Relaxed structures from a DFT study of Ti at the coincidence interface of Ir(111) with N-terminated WC-type TaN(0001)

They can include metastable forms and reference structures, such as a clean host or a free molecule. Learned potentials proposed many of the starting structures, and made any amorphous part.

A periodic cell (Ir93N52Ta39Ti), relaxed in r2SCAN with the first 42 atoms held:
185
Lattice="10.8748 0 0 -5.4374 9.4178 0 -0.4424 0.3898 22.8331" pbc="T T T"
Ta 2.518 2.429 19.241
Ta 5.437 3.144 19.211
Ta 8.373 3.817 19.227
Ta 0.431 4.548 19.25
Ta 3.359 5.335 19.235
Ta 6.307 6.026 19.199
Ta -1.634 6.714 19.235
Ta -3.7 8.926 19.242
Ta 7.546 0.942 19.285
Ta -0.363 1.655 19.287
Ta 1.271 7.481 19.29
Ta 4.24 8.224 19.278
Ta -0.823 9.672 19.267
N 5.052 4.891 20.339
N -2.933 5.482 20.339
N 4.171 2.059 20.404
N 7.041 2.669 20.366
N -0.926 3.288 20.415
N 2.119 4.188 20.413
N -0.013 6.172 20.416
N 3.01 7.044 20.401
N 6.004 7.678 20.366
N -2.02 8.349 20.378
N 9.274 0.473 20.512
N 1.413 1.151 20.454
N 0.789 9.212 20.477
Ir 5.238 0.463 22.201
Ir -0.283 5.341 22.249
Ir -0.427 0.524 22.306
Ir 2.227 0.54 22.324
Ir 7.886 0.484 22.339
Ir 3.841 2.701 22.312
Ir 6.597 2.845 22.31
Ir -1.568 2.986 22.341
Ir 2.414 5.045 22.276
Ir 5.122 5.132 22.324
Ir -3.023 5.276 22.327
Ir 3.671 7.456 22.255
Ir -4.503 7.576 22.338
Ir -1.763 7.695 22.265
Ir 1.035 7.58 22.386
Ir 1.052 2.857 22.463
Ir -1.246 8.753 1.637
Ir 0.117 1.695 1.716
Ir 2.86 1.652 1.709
Ir 5.602 1.657 1.654
Ir 8.313 1.708 1.676
Ir 1.485 4.049 1.701
Ir 4.221 3.991 1.663
Ir 6.935 4.039 1.65
Ir -1.228 4.088 1.682
Ir 2.836 6.349 1.665
Ir -2.61 6.415 1.66
Ir 0.104 6.414 1.676
Ir 5.534 6.363 1.659
Ir -4 8.735 1.687
Ir 1.5 8.749 1.677
Ir 4.2 8.729 1.68
Ir 1.49 0.9 3.908
Ir 4.22 0.883 3.872
Ir 6.927 0.891 3.881
Ir 9.631 0.901 3.9
Ir 2.856 3.231 3.878
Ir 5.571 3.238 3.88
Ir 0.121 3.266 3.903
Ir 8.275 3.256 3.883
Ir -1.247 5.617 3.896
Ir 1.493 5.593 3.9
Ir 4.201 5.586 3.881
Ir 6.911 5.602 3.875
Ir 5.55 7.949 3.888
Ir -2.588 7.962 3.877
Ir 0.139 7.966 3.905
Ir 2.851 7.953 3.873
Ir 0.131 0.115 6.086
Ir 2.854 0.115 6.1
Ir -1.244 2.472 6.113
Ir 1.481 2.467 6.117
Ir 4.209 2.458 6.118
Ir 6.921 2.464 6.12
Ir -2.606 4.824 6.113
Ir 0.119 4.829 6.113
Ir 2.835 4.812 6.116
Ir 5.559 4.803 6.109
Ir -3.947 7.174 6.094
Ir -1.235 7.182 6.097
Ir 1.488 7.167 6.109
Ir 4.21 7.165 6.09
Ir 0.139 9.521 6.119
Ir 2.845 9.513 6.115
Ir 0.076 1.683 8.304
Ir 2.843 1.703 8.34
Ir 8.239 1.657 8.337
Ir 1.424 4.047 8.342
Ir 4.196 3.997 8.32
Ir 6.892 4.023 8.338
Ir -1.3 4.074 8.341
Ir 2.833 6.325 8.338
Ir 5.583 6.349 8.314
Ir -2.553 6.438 8.335
Ir 0.145 6.406 8.313
Ir 4.221 8.707 8.29
Ir -3.938 8.767 8.295
Ir -1.192 8.775 8.327
Ir 5.578 1.665 8.357
Ir 1.488 8.677 8.366
Ir 3.002 7.809 10.426
Ir 5.644 7.928 10.45
Ir -2.518 8.08 10.444
Ir 9.588 0.815 10.47
Ir 1.423 0.947 10.453
Ir 4.222 1.039 10.509
Ir 8.014 3.118 10.53
Ir -0.104 3.27 10.457
Ir 2.664 3.29 10.478
Ir 4.38 5.399 10.478
Ir 7.075 5.644 10.533
Ir -1.066 5.849 10.468
Ir 6.893 0.644 10.559
Ti 1.575 5.67 10.985
N 0.039 6.212 12.231
N 4.239 1.927 12.289
N 7.146 2.686 12.282
N 2.12 4.138 12.303
N 5.023 4.812 12.284
N -2.924 5.532 12.328
N 2.839 7.039 12.301
N 0.887 9.207 12.29
N 9.305 0.511 12.414
N 1.294 1.158 12.417
N -0.694 3.341 12.38
N 5.843 7.791 12.412
N -2.108 8.395 12.362
Ta -0.811 9.641 13.447
Ta 7.551 0.974 13.48
Ta -0.364 1.707 13.541
Ta 2.57 2.433 13.488
Ta 5.465 3.143 13.458
Ta 8.417 3.844 13.47
Ta 3.373 5.329 13.495
Ta 6.273 6.028 13.462
Ta -1.631 6.718 13.481
Ta 1.231 7.506 13.503
Ta 4.144 8.187 13.506
Ta -3.719 8.912 13.533
Ta 0.461 4.59 13.55
N 5.049 4.834 14.948
N 9.215 0.472 15
N 1.296 1.205 14.999
N 4.203 1.928 14.951
N 7.138 2.645 14.953
N -0.803 3.364 14.997
N 2.138 4.108 14.978
N -2.892 5.532 14.95
N 0.021 6.271 14.974
N 2.937 7.009 14.982
N 5.873 7.717 14.982
N -2.06 8.431 14.976
N 0.848 9.178 14.967
Ta 5.463 3.13 16.344
Ta 6.301 6.028 16.349
Ta 7.551 0.956 16.384
Ta -0.389 1.677 16.402
Ta 2.539 2.411 16.373
Ta 8.392 3.846 16.36
Ta 0.444 4.579 16.385
Ta 3.37 5.312 16.366
Ta -1.644 6.75 16.362
Ta 1.276 7.484 16.384
Ta 4.204 8.205 16.386
Ta -3.732 8.926 16.38
Ta -0.811 9.654 16.366
N 5.036 4.828 17.734
N -2.899 5.535 17.737
N 9.234 0.467 17.812
N 1.292 1.199 17.781
N 4.207 1.93 17.762
N 7.13 2.628 17.757
N -0.815 3.356 17.776
N 2.107 4.106 17.766
N 0.028 6.27 17.783
N 2.939 7.006 17.781
N 5.887 7.721 17.76
N -2.048 8.449 17.762
N 0.858 9.171 17.806

A periodic cell (Ir93N52Ta39Ti), relaxed in r2SCAN with the first 42 atoms held:
185
Lattice="10.8748 0 0 -5.4374 9.4178 0 -0.4424 0.3898 22.8331" pbc="T T T"
Ta 2.518 2.429 19.241
Ta 5.437 3.144 19.211
Ta 8.373 3.817 19.227
Ta 0.431 4.548 19.25
Ta 3.359 5.335 19.235
Ta 6.307 6.026 19.199
Ta -1.634 6.714 19.235
Ta -3.7 8.926 19.242
Ta 7.546 0.942 19.285
Ta -0.363 1.655 19.287
Ta 1.271 7.481 19.29
Ta 4.24 8.224 19.278
Ta -0.823 9.672 19.267
N 5.052 4.891 20.339
N -2.933 5.482 20.339
N 4.171 2.059 20.404
N 7.041 2.669 20.366
N -0.926 3.288 20.415
N 2.119 4.188 20.413
N -0.013 6.172 20.416
N 3.01 7.044 20.401
N 6.004 7.678 20.366
N -2.02 8.349 20.378
N 9.274 0.473 20.512
N 1.413 1.151 20.454
N 0.789 9.212 20.477
Ir 5.238 0.463 22.201
Ir -0.283 5.341 22.249
Ir -0.427 0.524 22.306
Ir 2.227 0.54 22.324
Ir 7.886 0.484 22.339
Ir 3.841 2.701 22.312
Ir 6.597 2.845 22.31
Ir -1.568 2.986 22.341
Ir 2.414 5.045 22.276
Ir 5.122 5.132 22.324
Ir -3.023 5.276 22.327
Ir 3.671 7.456 22.255
Ir -4.503 7.576 22.338
Ir -1.763 7.695 22.265
Ir 1.035 7.58 22.386
Ir 1.052 2.857 22.463
Ir -1.248 8.753 1.645
Ir 0.117 1.695 1.725
Ir 2.86 1.652 1.71
Ir 5.601 1.657 1.656
Ir 8.312 1.708 1.675
Ir 4.219 3.992 1.665
Ir 6.934 4.04 1.651
Ir -1.229 4.091 1.681
Ir 1.484 4.051 1.697
Ir 2.835 6.35 1.665
Ir -2.611 6.415 1.663
Ir 0.104 6.416 1.679
Ir 5.534 6.363 1.663
Ir -4.001 8.734 1.688
Ir 1.498 8.749 1.679
Ir 4.198 8.73 1.68
Ir 1.483 0.901 3.91
Ir 4.218 0.889 3.876
Ir 6.925 0.894 3.883
Ir 9.631 0.901 3.896
Ir 2.855 3.233 3.879
Ir 5.57 3.241 3.882
Ir 0.122 3.269 3.893
Ir 8.276 3.256 3.882
Ir -1.248 5.619 3.899
Ir 1.493 5.596 3.905
Ir 4.198 5.588 3.885
Ir 6.91 5.603 3.88
Ir 5.544 7.947 3.895
Ir -2.59 7.964 3.89
Ir 0.136 7.967 3.911
Ir 2.845 7.956 3.881
Ir 0.128 0.114 6.094
Ir 2.849 0.119 6.092
Ir 5.577 0.106 6.124
Ir 8.288 0.106 6.106
Ir -1.243 2.471 6.114
Ir 1.482 2.471 6.123
Ir 4.211 2.463 6.123
Ir 6.92 2.467 6.126
Ir -2.604 4.822 6.115
Ir 0.122 4.817 6.096
Ir 2.831 4.816 6.12
Ir 5.557 4.809 6.115
Ir -3.949 7.174 6.105
Ir -1.234 7.179 6.111
Ir 1.48 7.168 6.128
Ir 4.198 7.165 6.101
Ir 0.08 1.683 8.309
Ir 2.845 1.698 8.33
Ir 5.568 1.689 8.346
Ir 8.237 1.662 8.346
Ir 6.886 4.03 8.338
Ir -1.29 4.069 8.342
Ir 2.833 6.33 8.347
Ir -2.572 6.426 8.322
Ir 0.13 6.386 8.342
Ir 5.566 6.355 8.328
Ir 4.213 8.708 8.301
Ir -3.938 8.766 8.294
Ir -1.177 8.773 8.335
Ir 1.432 4.046 8.352
Ir 4.174 4.002 8.352
Ir 1.493 8.671 8.392
Ir -2.524 8.078 10.433
Ir 6.95 0.753 10.542
Ir 9.607 0.818 10.47
Ir 1.444 0.944 10.454
Ir 4.215 1.038 10.498
Ir -0.075 3.244 10.472
Ir 8.074 3.201 10.535
Ir 2.652 3.339 10.523
Ir 4.361 5.441 10.514
Ir -1.147 5.732 10.496
Ir 7.031 5.657 10.529
Ir 2.945 7.787 10.454
Ir 5.639 7.944 10.457
Ti 0.195 7.918 10.747
N 0.017 6.318 12.203
N 4.24 1.925 12.289
N 7.148 2.659 12.258
N 2.139 4.073 12.301
N 5.01 4.806 12.29
N -2.945 5.542 12.329
N 2.901 7.081 12.333
N 0.865 9.163 12.282
N 9.304 0.512 12.416
N 1.3 1.146 12.422
N -0.681 3.315 12.376
N 5.857 7.79 12.416
N -2.135 8.388 12.374
Ta 3.359 5.332 13.443
Ta 7.54 0.962 13.493
Ta 2.57 2.41 13.471
Ta 5.481 3.121 13.453
Ta 8.421 3.838 13.467
Ta 0.466 4.625 13.461
Ta 6.266 6.013 13.464
Ta -1.637 6.716 13.491
Ta 1.259 7.483 13.515
Ta 4.168 8.204 13.517
Ta -3.725 8.911 13.549
Ta -0.817 9.639 13.479
Ta -0.377 1.695 13.553
N 7.142 2.635 14.946
N 2.122 4.111 14.946
N 5.044 4.827 14.942
N 9.208 0.477 15.005
N 1.29 1.201 15.005
N 4.21 1.922 14.953
N -0.808 3.367 14.983
N -2.897 5.522 14.951
N 0.023 6.262 14.961
N 2.939 7.006 14.979
N 5.872 7.71 14.991
N -2.059 8.431 14.982
N 0.85 9.173 14.974
Ta 5.46 3.129 16.341
Ta 6.298 6.023 16.349
Ta 7.551 0.953 16.388
Ta -0.391 1.679 16.403
Ta 2.535 2.412 16.367
Ta 8.392 3.844 16.358
Ta 0.442 4.576 16.361
Ta 3.366 5.308 16.352
Ta -1.645 6.745 16.363
Ta 1.276 7.478 16.387
Ta 4.203 8.202 16.39
Ta -3.734 8.924 16.386
Ta -0.811 9.652 16.373
N 5.032 4.827 17.73
N -2.899 5.534 17.737
N 9.235 0.466 17.814
N 1.293 1.201 17.78
N 4.204 1.931 17.762
N 7.129 2.629 17.757
N -0.813 3.359 17.772
N 2.104 4.107 17.756
N 0.028 6.263 17.778
N 2.94 7.001 17.779
N 5.886 7.719 17.762
N -2.048 8.446 17.765
N 0.858 9.168 17.809

A periodic cell (Ir92N52Ta39Ti), relaxed in r2SCAN with the first 42 atoms held:
184
Lattice="10.8748 0 0 -5.4374 9.4178 0 -0.4424 0.3898 22.8331" pbc="T T T"
Ta 2.518 2.429 19.241
Ta 5.437 3.144 19.211
Ta 8.373 3.817 19.227
Ta 0.431 4.548 19.25
Ta 3.359 5.335 19.235
Ta 6.307 6.026 19.199
Ta -1.634 6.714 19.235
Ta -3.7 8.926 19.242
Ta 7.546 0.942 19.285
Ta -0.363 1.655 19.287
Ta 1.271 7.481 19.29
Ta 4.24 8.224 19.278
Ta -0.823 9.672 19.267
N 5.052 4.891 20.339
N -2.933 5.482 20.339
N 4.171 2.059 20.404
N 7.041 2.669 20.366
N -0.926 3.288 20.415
N 2.119 4.188 20.413
N -0.013 6.172 20.416
N 3.01 7.044 20.401
N 6.004 7.678 20.366
N -2.02 8.349 20.378
N 9.274 0.473 20.512
N 1.413 1.151 20.454
N 0.789 9.212 20.477
Ir 5.238 0.463 22.201
Ir -0.283 5.341 22.249
Ir -0.427 0.524 22.306
Ir 2.227 0.54 22.324
Ir 7.886 0.484 22.339
Ir 3.841 2.701 22.312
Ir 6.597 2.845 22.31
Ir -1.568 2.986 22.341
Ir 2.414 5.045 22.276
Ir 5.122 5.132 22.324
Ir -3.023 5.276 22.327
Ir 3.671 7.456 22.255
Ir -4.503 7.576 22.338
Ir -1.763 7.695 22.265
Ir 1.035 7.58 22.386
Ir 1.052 2.857 22.463
Ir -1.252 8.761 1.646
Ir 0.117 1.703 1.721
Ir 2.856 1.667 1.727
Ir 5.596 1.662 1.659
Ir 8.312 1.713 1.68
Ir 4.218 4 1.667
Ir 6.933 4.045 1.653
Ir -1.229 4.096 1.684
Ir 1.483 4.056 1.7
Ir -2.613 6.421 1.665
Ir 0.102 6.422 1.675
Ir 2.835 6.358 1.668
Ir 5.535 6.372 1.664
Ir -4.002 8.744 1.694
Ir 4.198 8.739 1.687
Ir 1.498 8.755 1.677
Ir 1.476 0.91 3.93
Ir 4.217 0.894 3.882
Ir 6.926 0.904 3.881
Ir 9.629 0.914 3.91
Ir 2.85 3.248 3.888
Ir 0.115 3.282 3.907
Ir 5.567 3.251 3.882
Ir 8.273 3.269 3.887
Ir -1.247 5.631 3.903
Ir 1.488 5.61 3.903
Ir 4.199 5.6 3.883
Ir 6.91 5.612 3.887
Ir -2.592 7.972 3.891
Ir 0.137 7.976 3.907
Ir 2.847 7.965 3.885
Ir 5.545 7.957 3.905
Ir 0.125 0.131 6.107
Ir 2.847 0.13 6.115
Ir 5.559 0.129 6.102
Ir 8.272 0.11 6.121
Ir -1.249 2.49 6.128
Ir 1.47 2.492 6.135
Ir 4.2 2.481 6.125
Ir 6.914 2.482 6.125
Ir -2.605 4.841 6.125
Ir 2.833 4.818 6.099
Ir 5.553 4.824 6.123
Ir 0.124 4.853 6.125
Ir -3.953 7.191 6.107
Ir -1.229 7.198 6.114
Ir 1.493 7.185 6.134
Ir 4.196 7.176 6.115
Ir 0.065 1.714 8.334
Ir 2.827 1.724 8.336
Ir 8.239 1.674 8.346
Ir 4.162 4.032 8.342
Ir 6.895 4.05 8.341
Ir 0.155 6.428 8.341
Ir 5.564 6.373 8.336
Ir -2.548 6.469 8.34
Ir 4.196 8.722 8.317
Ir -3.953 8.778 8.316
Ir -1.191 8.806 8.332
Ir 5.574 1.695 8.35
Ir -1.284 4.111 8.372
Ir 1.437 4.081 8.36
Ir 2.838 6.39 8.446
Ir 1.472 8.719 8.368
Ir -2.481 8.106 10.442
Ir 9.574 0.806 10.454
Ir 1.414 0.951 10.459
Ir 4.191 1.098 10.5
Ir 8.041 3.154 10.532
Ir -0.079 3.317 10.505
Ir 2.659 3.338 10.517
Ir 4.424 5.405 10.513
Ir 7.108 5.668 10.53
Ir -1.003 5.898 10.52
Ir 5.592 7.935 10.452
Ir 6.87 0.743 10.555
Ti 2.908 7.824 10.577
N 0.013 6.247 12.233
N 0.94 9.162 12.24
N 4.254 1.909 12.301
N 7.146 2.665 12.271
N 2.156 4.039 12.311
N 5.017 4.791 12.304
N -2.941 5.532 12.337
N 2.95 7.027 12.33
N 9.295 0.442 12.401
N 1.294 1.144 12.421
N -0.715 3.294 12.374
N 5.844 7.771 12.412
N -2.108 8.394 12.364
Ta 0.471 4.588 13.446
Ta 1.257 7.467 13.445
Ta -0.779 9.622 13.437
Ta 7.558 0.958 13.477
Ta -0.386 1.667 13.543
Ta 2.575 2.385 13.481
Ta 5.484 3.119 13.466
Ta 8.412 3.825 13.475
Ta 3.363 5.311 13.465
Ta 6.271 6.005 13.47
Ta -1.629 6.703 13.459
Ta -3.72 8.895 13.529
Ta 4.174 8.178 13.55
N 0.028 6.248 14.945
N 0.855 9.157 14.947
N 9.216 0.466 15.006
N 1.294 1.188 15
N 4.218 1.909 14.952
N 7.142 2.63 14.955
N -0.807 3.35 14.984
N 2.127 4.095 14.953
N 5.049 4.819 14.95
N -2.892 5.514 14.953
N 2.939 6.984 14.983
N 5.883 7.702 14.99
N -2.053 8.422 14.969
Ta 5.464 3.119 16.346
Ta 7.553 0.944 16.383
Ta -0.387 1.67 16.401
Ta 2.54 2.4 16.368
Ta 8.396 3.836 16.36
Ta 0.445 4.567 16.358
Ta 3.367 5.299 16.358
Ta 6.302 6.016 16.352
Ta -1.64 6.738 16.354
Ta 1.277 7.468 16.367
Ta 4.205 8.193 16.395
Ta -3.728 8.916 16.38
Ta -0.806 9.641 16.359
N 5.035 4.822 17.733
N -2.895 5.53 17.737
N 9.235 0.463 17.814
N 1.294 1.194 17.779
N 4.207 1.922 17.761
N 7.131 2.62 17.758
N -0.81 3.352 17.771
N 2.104 4.099 17.757
N 0.03 6.259 17.772
N 2.936 6.996 17.779
N 5.89 7.715 17.762
N -2.045 8.441 17.76
N 0.86 9.161 17.802

A periodic cell (Ir92N52Ta39Ti), relaxed in r2SCAN with the first 42 atoms held:
184
Lattice="10.8748 0 0 -5.4374 9.4178 0 -0.4424 0.3898 22.8331" pbc="T T T"
Ta 2.518 2.429 19.241
Ta 5.437 3.144 19.211
Ta 8.373 3.817 19.227
Ta 0.431 4.548 19.25
Ta 3.359 5.335 19.235
Ta 6.307 6.026 19.199
Ta -1.634 6.714 19.235
Ta -3.7 8.926 19.242
Ta 7.546 0.942 19.285
Ta -0.363 1.655 19.287
Ta 1.271 7.481 19.29
Ta 4.24 8.224 19.278
Ta -0.823 9.672 19.267
N 5.052 4.891 20.339
N -2.933 5.482 20.339
N 4.171 2.059 20.404
N 7.041 2.669 20.366
N -0.926 3.288 20.415
N 2.119 4.188 20.413
N -0.013 6.172 20.416
N 3.01 7.044 20.401
N 6.004 7.678 20.366
N -2.02 8.349 20.378
N 9.274 0.473 20.512
N 1.413 1.151 20.454
N 0.789 9.212 20.477
Ir 5.238 0.463 22.201
Ir -0.283 5.341 22.249
Ir -0.427 0.524 22.306
Ir 2.227 0.54 22.324
Ir 7.886 0.484 22.339
Ir 3.841 2.701 22.312
Ir 6.597 2.845 22.31
Ir -1.568 2.986 22.341
Ir 2.414 5.045 22.276
Ir 5.122 5.132 22.324
Ir -3.023 5.276 22.327
Ir 3.671 7.456 22.255
Ir -4.503 7.576 22.338
Ir -1.763 7.695 22.265
Ir 1.035 7.58 22.386
Ir 1.052 2.857 22.463
Ir -1.257 8.749 1.645
Ir 2.853 1.647 1.712
Ir 0.11 1.69 1.721
Ir 5.595 1.653 1.658
Ir 8.306 1.701 1.679
Ir 1.477 4.045 1.702
Ir 4.213 3.989 1.666
Ir 6.929 4.036 1.653
Ir -1.235 4.085 1.684
Ir 2.831 6.346 1.664
Ir -2.618 6.41 1.666
Ir 0.097 6.41 1.678
Ir 5.527 6.362 1.666
Ir -4.006 8.729 1.692
Ir 1.491 8.745 1.681
Ir 4.189 8.724 1.694
Ir 1.476 0.893 3.919
Ir 4.205 0.88 3.881
Ir 6.913 0.885 3.885
Ir 9.619 0.895 3.909
Ir 2.84 3.224 3.883
Ir 5.556 3.232 3.885
Ir 8.261 3.25 3.884
Ir 0.107 3.262 3.904
Ir -1.26 5.611 3.907
Ir 1.477 5.586 3.905
Ir 4.184 5.575 3.887
Ir 6.898 5.593 3.881
Ir 2.83 7.942 3.884
Ir 5.538 7.934 3.904
Ir -2.6 7.955 3.894
Ir 0.121 7.959 3.907
Ir -1.263 2.448 6.101
Ir 1.455 2.463 6.132
Ir 4.188 2.452 6.125
Ir 6.901 2.457 6.126
Ir -2.621 4.816 6.126
Ir 0.095 4.82 6.125
Ir 2.809 4.804 6.131
Ir 5.541 4.796 6.12
Ir 4.182 7.147 6.109
Ir -3.97 7.165 6.103
Ir -1.249 7.166 6.123
Ir 1.468 7.16 6.107
Ir -5.332 9.514 6.094
Ir -2.601 9.518 6.116
Ir 0.117 9.508 6.132
Ir 2.82 9.501 6.124
Ir 8.215 1.647 8.335
Ir 0.047 1.67 8.307
Ir 2.818 1.692 8.335
Ir 6.872 4.016 8.34
Ir -1.307 4.055 8.342
Ir 5.555 6.328 8.335
Ir 4.191 8.686 8.303
Ir -3.965 8.753 8.297
Ir 5.557 1.657 8.357
Ir 1.395 4.046 8.374
Ir 4.156 3.99 8.351
Ir 2.797 6.324 8.352
Ir -2.572 6.42 8.356
Ir 0.09 6.376 8.38
Ir 1.469 8.65 8.391
Ir -1.21 8.749 8.354
Ir 5.609 7.921 10.448
Ir -2.551 8.09 10.446
Ir 9.55 0.794 10.467
Ir 1.397 0.944 10.454
Ir 4.187 1.079 10.505
Ir 8.015 3.135 10.52
Ir -0.119 3.204 10.466
Ir 2.639 3.317 10.529
Ir 4.327 5.407 10.518
Ir 7.044 5.66 10.511
Ir 2.947 7.766 10.475
Ir 6.852 0.652 10.562
Ti -1.109 5.714 10.735
N 4.269 1.932 12.295
N 7.155 2.68 12.276
N 2.163 4.077 12.305
N 5.044 4.828 12.282
N -2.816 5.587 12.276
N 0.002 6.291 12.262
N 2.936 7.092 12.329
N 0.909 9.216 12.293
N 9.308 0.516 12.418
N 1.303 1.165 12.417
N -0.69 3.36 12.369
N 5.858 7.793 12.409
N -2.081 8.388 12.356
Ta 4.645 0.231 13.449
Ta 3.383 5.344 13.444
Ta 7.569 0.989 13.479
Ta -0.36 1.714 13.54
Ta 2.588 2.416 13.474
Ta 5.495 3.154 13.461
Ta 8.424 3.857 13.47
Ta 0.49 4.623 13.468
Ta 6.326 6.014 13.452
Ta -1.616 6.742 13.522
Ta 1.254 7.492 13.452
Ta 4.203 8.21 13.53
Ta -3.701 8.914 13.521
N 5.064 4.84 14.938
N 9.232 0.485 15.004
N 1.305 1.209 14.998
N 4.223 1.932 14.953
N 7.151 2.649 14.954
N -0.793 3.375 14.983
N 2.14 4.117 14.95
N -2.886 5.526 14.954
N 0.049 6.273 14.969
N 2.959 7.007 14.97
N 5.896 7.718 14.984
N -2.048 8.445 14.982
N 0.862 9.174 14.958
Ta 5.471 3.135 16.343
Ta 6.31 6.03 16.347
Ta 7.562 0.957 16.382
Ta -0.379 1.685 16.399
Ta 2.548 2.417 16.367
Ta 8.402 3.849 16.359
Ta 0.456 4.583 16.364
Ta 3.379 5.315 16.351
Ta -1.632 6.754 16.369
Ta 1.289 7.484 16.372
Ta 4.215 8.207 16.388
Ta -3.721 8.931 16.379
Ta -0.799 9.658 16.365
N 5.04 4.832 17.73
N -2.893 5.537 17.738
N 9.24 0.471 17.812
N 1.298 1.203 17.778
N 4.211 1.933 17.761
N 7.136 2.63 17.757
N -0.806 3.361 17.772
N 2.112 4.11 17.758
N 0.038 6.269 17.779
N 2.945 7.005 17.777
N 5.895 7.724 17.76
N -2.041 8.453 17.764
N 0.866 9.171 17.804

A periodic cell (Ir92N52Ta39Ti), relaxed in r2SCAN with the first 42 atoms held:
184
Lattice="10.8748 0 0 -5.4374 9.4178 0 -0.4424 0.3898 22.8331" pbc="T T T"
Ta 2.518 2.429 19.241
Ta 5.437 3.144 19.211
Ta 8.373 3.817 19.227
Ta 0.431 4.548 19.25
Ta 3.359 5.335 19.235
Ta 6.307 6.026 19.199
Ta -1.634 6.714 19.235
Ta -3.7 8.926 19.242
Ta 7.546 0.942 19.285
Ta -0.363 1.655 19.287
Ta 1.271 7.481 19.29
Ta 4.24 8.224 19.278
Ta -0.823 9.672 19.267
N 5.052 4.891 20.339
N -2.933 5.482 20.339
N 4.171 2.059 20.404
N 7.041 2.669 20.366
N -0.926 3.288 20.415
N 2.119 4.188 20.413
N -0.013 6.172 20.416
N 3.01 7.044 20.401
N 6.004 7.678 20.366
N -2.02 8.349 20.378
N 9.274 0.473 20.512
N 1.413 1.151 20.454
N 0.789 9.212 20.477
Ir 5.238 0.463 22.201
Ir -0.283 5.341 22.249
Ir -0.427 0.524 22.306
Ir 2.227 0.54 22.324
Ir 7.886 0.484 22.339
Ir 3.841 2.701 22.312
Ir 6.597 2.845 22.31
Ir -1.568 2.986 22.341
Ir 2.414 5.045 22.276
Ir 5.122 5.132 22.324
Ir -3.023 5.276 22.327
Ir 3.671 7.456 22.255
Ir -4.503 7.576 22.338
Ir -1.763 7.695 22.265
Ir 1.035 7.58 22.386
Ir 1.052 2.857 22.463
Ir -1.241 8.757 1.645
Ir 0.123 1.699 1.721
Ir 2.865 1.657 1.712
Ir 5.606 1.661 1.657
Ir 8.319 1.713 1.678
Ir 4.224 3.999 1.667
Ir 6.941 4.043 1.653
Ir -1.221 4.092 1.685
Ir 1.493 4.055 1.705
Ir -2.604 6.418 1.665
Ir 0.111 6.418 1.681
Ir 2.845 6.358 1.678
Ir 5.541 6.368 1.667
Ir -3.993 8.739 1.69
Ir 4.206 8.735 1.685
Ir 1.506 8.752 1.681
Ir 1.497 0.908 3.922
Ir 4.229 0.893 3.881
Ir 6.935 0.903 3.883
Ir 9.642 0.911 3.905
Ir 2.865 3.238 3.885
Ir 5.582 3.243 3.885
Ir 0.129 3.274 3.908
Ir 8.284 3.264 3.894
Ir -1.233 5.625 3.901
Ir 1.501 5.596 3.914
Ir 4.213 5.591 3.894
Ir 6.926 5.608 3.88
Ir -2.578 7.971 3.891
Ir 0.149 7.973 3.912
Ir 2.857 7.966 3.884
Ir 5.559 7.956 3.899
Ir 0.139 0.126 6.1
Ir 2.872 0.126 6.11
Ir 5.594 0.119 6.133
Ir -1.232 2.482 6.124
Ir 1.496 2.484 6.133
Ir 4.229 2.475 6.129
Ir 6.937 2.481 6.143
Ir -2.583 4.831 6.122
Ir 0.145 4.842 6.121
Ir 2.853 4.823 6.136
Ir 5.569 4.82 6.103
Ir -3.936 7.181 6.1
Ir -1.215 7.19 6.113
Ir 1.499 7.177 6.126
Ir 4.218 7.173 6.104
Ir 2.855 9.515 6.101
Ir 0.085 1.709 8.319
Ir 2.86 1.715 8.338
Ir -2.534 6.445 8.332
Ir 0.163 6.413 8.335
Ir 5.598 6.352 8.328
Ir 4.23 8.73 8.3
Ir -3.927 8.777 8.299
Ir -1.166 8.789 8.34
Ir 5.62 1.689 8.389
Ir 8.255 1.703 8.373
Ir 4.215 4.009 8.352
Ir 6.951 4.046 8.375
Ir -1.239 4.095 8.353
Ir 1.465 4.058 8.388
Ir 2.856 6.351 8.36
Ir 1.523 8.693 8.38
Ir -2.507 8.103 10.445
Ir 9.588 0.831 10.469
Ir 1.43 0.952 10.451
Ir 4.215 1.059 10.505
Ir -0.066 3.257 10.489
Ir 2.733 3.314 10.533
Ir 4.405 5.42 10.524
Ir 7.083 5.664 10.487
Ir -1.06 5.852 10.514
Ir 3 7.799 10.481
Ir 5.641 7.944 10.453
Ir 6.866 0.649 10.57
Ti 8.155 3.199 10.693
N -0.036 6.229 12.223
N 4.238 1.915 12.299
N 7.118 2.667 12.288
N -0.906 3.332 12.319
N 2.134 4.051 12.286
N 5 4.788 12.306
N -2.96 5.441 12.315
N 2.897 7.073 12.313
N 0.894 9.197 12.292
N 9.261 0.508 12.407
N 1.276 1.14 12.418
N 5.845 7.775 12.416
N -2.134 8.391 12.367
Ta 0.433 4.556 13.425
Ta 3.341 5.33 13.44
Ta -1.672 6.692 13.447
Ta 1.207 7.457 13.423
Ta -0.817 9.632 13.45
Ta 7.531 0.971 13.498
Ta -0.387 1.694 13.537
Ta 2.548 2.398 13.475
Ta 5.463 3.123 13.479
Ta 8.365 3.825 13.547
Ta 6.259 6.007 13.468
Ta 4.169 8.2 13.518
Ta -3.738 8.901 13.545
N 2.109 4.099 14.941
N 5.031 4.825 14.947
N 0.01 6.247 14.93
N 9.209 0.469 14.999
N 1.28 1.196 15.002
N 4.198 1.915 14.956
N 7.117 2.623 14.982
N -0.807 3.353 14.984
N -2.913 5.529 14.963
N 2.929 6.991 14.96
N 5.864 7.709 14.992
N -2.07 8.427 14.975
N 0.837 9.157 14.953
Ta 3.354 5.304 16.348
Ta 7.543 0.943 16.389
Ta -0.394 1.673 16.399
Ta 2.528 2.406 16.367
Ta 5.448 3.123 16.352
Ta 8.384 3.839 16.376
Ta 0.436 4.571 16.352
Ta 6.287 6.022 16.352
Ta -1.651 6.741 16.352
Ta 1.267 7.469 16.359
Ta 4.194 8.195 16.386
Ta -3.74 8.92 16.383
Ta -0.819 9.642 16.364
N 5.023 4.826 17.733
N -2.904 5.535 17.739
N 9.23 0.463 17.813
N 1.287 1.197 17.78
N 4.198 1.924 17.763
N 7.122 2.62 17.763
N -0.814 3.355 17.773
N 2.096 4.104 17.754
N 0.024 6.26 17.769
N 2.929 6.997 17.774
N 5.88 7.717 17.761
N -2.052 8.441 17.761
N 0.854 9.16 17.802
